Al (Fm-3m), Mn-Mn pair (Mn on Al's site), 108-site supercell, 3.96 Å apart, on lattice sites 3.99 Å apart, sharing 4 host neighbours, parallel moments
functional: r²SCAN
remark: not checked against measurements
energy of another magnetic state above this one (with antiparallel moments): 0.022 eV